Task: estimate the hybrid DFT (HSE06) result for KNiRuBr6 (potassium nickel ruthenium bromide) (P312).
Answer: calculated E_g^dir 1.94 eV

Q: What does r2SCAN+U shifted to the HSE06 gap give for SrZnCoF6 (P-31c)?
A: The direct optical absorption onset E_onset at 1 μm⁻¹ is 6.73 eV, the calculated blueshift of the absorption onset from the bandgap is 1.68 eV, the direct optical absorption onset E_onset at 10 μm⁻¹ is 8.03 eV, the 589 nm absorption coefficient due to k-conserving transitions is 0.00 per μm and the maximum theoretical PV efficiency for a 0.5-micrometer-thick absorber (direct absorption only) is 0.0 %.

Q: What does DFT (r2SCAN) give for intermetallic Cu5Ga (R32)?
A: The lightness in the CIE L*a*b* color space is 89, the CIELAB a* (+ red, − green) is 3, the yellowness (b*) is 12 and the C* value in CIELAB color space is 12.

Task: estimate the r2SCAN+U result for Ba4UTi3O12 (I4/mmm).
Answer: magnitude of m_s(U) with SOC 0.83 μ_B

Q: What does DFT (r2SCAN) give for intermetallic Sr3CaZn2 (P4/mmm) (remark: metallic, and in good metals electrons carry most of the heat)?
A: The κ_e (Wiedemann–Franz, 300 K) is 23 W/(m K), the B/G ratio is 1.43, the longitudinal wave speed c_L is 3.47 km s⁻¹, the S-wave velocity V_S is 2.09 km s⁻¹, the average acoustic velocity is 2.31 km s⁻¹, the Debye temperature T_D is 209 K and the minimum lattice thermal conductivity is 0.39 W/(m K).

Task: estimate the DFT (r2SCAN) result for intermetallic IrPdAl2 (P4/mmm).
Answer: calculated E_gap with SO coupling 0.00 eV

Q: What does DFT (r2SCAN) give for BaSrCaWO6 (P222)?
A: The convex hull distance ΔE_hull is 16 meV/atom, the cohesion energy is 6.14 eV atom⁻¹, the mass per unit volume is 6.29 g/cm3 and the ΔH_f (incl. SOC) is -3.045 eV atom⁻¹.

Q: What does r2SCAN shifted to the HSE06 gap + spin-orbit coupling give for BiCuMo2O8 (bismuth copper molybdenum oxide) (P1)?
A: The calculated blueshift of the absorption onset from the bandgap is 0.13 eV, the direct optical absorption onset E_onset at 10 μm⁻¹ is 2.05 eV, the 589 nm absorption coefficient due to k-conserving transitions is 13 per μm and the maximum theoretical PV efficiency for a 0.5-micrometer-thick absorber (direct absorption only) is 24.4 %.

Task: estimate the DFT (r2SCAN) result for intermetallic Ba3Pt7Au2 (R-3m).
Answer: interband ε_2 at 3 eV 12 and interband ε_2 at 5 eV 6.4

Q: What does r2SCAN+U give for AgMgCo2F8 (silver magnesium cobalt fluoride) (Amm2)?
A: The largest spin magnetic moment in an atom-centered sphere is 2.69 μ_B.

Q: What does DFT (r2SCAN) give for Cm2(CN2)NCl (Cmmm)?
A: The V/N is 16.6 Å³/atom.

Task: estimate the hybrid DFT (HSE06) result for Ni5GeO4(BO3)2 (Pmc21).
Answer: calculated energy gap 1.82 eV